Computed values

When a Ga atom (bonded to 4 O; 3.79 Å from the defect) at interstitial H (charge -1; as a hydroxyl; nearest metals Ga at 2.5 Å, In at 2.7 Å, In at 2.8 Å, In at 3.0 Å and Ga at 3.0 Å) in a-InGaZnO (In:Ga:Zn = 2:3:1) is calculated with LAK on r2SCAN geometries (remark: such values missed their lab check; a learned potential made the glass; it may ionize in a larger cell; metals trap two of the electrons, and in HSE06 such forms are almost never as stable as charge +1), the quadrupole coupling C_Q of ⁷¹Ga is 26.6 MHz.
When a Ga atom (bonded to 6 O; 3.11 Å from the defect) at interstitial H (charge -1; as H on metal; nearest metals Ga at 1.8 Å, In at 1.9 Å, Ga at 2.5 Å, Ga at 2.9 Å and Ga at 3.1 Å) in In-Ga-O in the amorphous phase (In:Ga at. ratio 2:1) is calculated with r2SCAN meta-GGA (remark: such values missed their lab check; a learned potential made the glass; usually not the lowest form at this charge), the quadrupole coupling C_Q of ⁷¹Ga is -20.5 MHz and the field-gradient asymmetry η is 0.35.
When a Ga atom (bonded to 4 O; 3.51 Å from the defect) at an O vacancy holding one H (charge +1; as H on metal; the missing O was bonded to 1 In, 1 Ga and 2 Zn; nearest metals Zn at 1.9 Å, Zn at 2.0 Å, Ga at 2.4 Å, In at 2.4 Å and Zn at 2.9 Å) in a-InGaZnO (In:Ga:Zn = 1:3:6) is calculated with LAK on r2SCAN geometries (remark: such values missed their lab check; a learned potential made the glass; the sign means little, as η is near 1), the quadrupole coupling C_Q of ⁷¹Ga is -10.6 MHz.
We ran LAK on r2SCAN geometries on a Ga atom (bonded to 5 O at 1.87 to 2.07 Å) in amorphous In-Ga-Zn oxide (In:Ga:Zn = 1:4:1) (defect-free, quenched sample 4) (remark: such values missed their lab check; a learned potential made the glass) and found that its quadrupole coupling C_Q of ⁷¹Ga is -19.0 MHz.